Calculated properties

With r2SCAN+rVV10, we obtain for an orthorhombic Rh5Sc6Ge(001) slab (Immm) (6.8 Å film) (remark: doubtful) a vacuum work function of 4.00 eV.